1. AuCuAl2O4 in P-6m2, at 4 GPa: DFT (PBEsol) lowest optical phonon frequency at Γ (imaginary shown as negative) 68.30 cm⁻¹